With CCSD(T)//ωB97X-D3(BJ), we obtain for the gas-phase dissociation LaPhCl2 → LaCl2 + Ph (remark: not checked against measurements) a bond dissociation energy at 0 K of 3.45 eV.

Calculations on the gas-phase dissociation LaCl2(NEt2) → LaCl(NEt2) + Cl with ωB97M-V//ωB97X-D3(BJ) (remark: not checked against measurements) yield a bond dissociation energy at 0 K of 5.44 eV.

Calculations on bond scission in a free FeBr(CO)3 molecule to form FeBr(CO)2 and CO with CCSD(T)//ωB97X-D3(BJ) (remark: not checked against measurements; some of this molecule's thresholds have a large triples correction; a ground state's spin is unsure) yield a bond dissociation energy at 0 K of 1.03 eV.

Calculations on the gas-phase dissociation GeMe3(NiPr2) → GeMe3 + NiPr2 with B2GP-PLYP-D3(BJ)//ωB97X-D3(BJ) (remark: not checked against measurements) yield a bond dissociation energy at 0 K of 3.18 eV.

Calculations on the gas-phase dissociation Ni(NMe2)2 → Ni(NMe2) + NMe2 with CCSD(T)//ωB97X-D3(BJ) (remark: not checked against measurements; a ground state's spin is unsure; spin-contaminated) yield a bond dissociation energy at 0 K of 3.05 eV.

Calculations on the gas-phase dissociation ScH(iPr)2 → ScH(iPr) + iPr with PBE0-D3(BJ)//ωB97X-D3(BJ) (remark: not checked against measurements) yield a bond dissociation energy at 0 K of 2.58 eV.

With ωB97M-V//ωB97X-D3(BJ), we obtain for the gas-phase dissociation LaCp2(SiH3) → LaCp2 + SiH3 (remark: not checked against measurements) a bond dissociation energy at 0 K of 2.70 eV.

Calculations on the gas-phase dissociation MgH(NEt2) → MgH + NEt2 with ωB97M-V//ωB97X-D3(BJ) (remark: not checked against measurements) yield a bond dissociation energy at 0 K of 3.09 eV.

Calculations on the gas-phase reaction LaCl3(C4H8O) → LaCl3 + C4H8O (thf: tetrahydrofuran) with PBE0-D3(BJ)//ωB97X-D3(BJ) (remark: not checked against measurements) yield a bond dissociation energy at 0 K of 1.32 eV.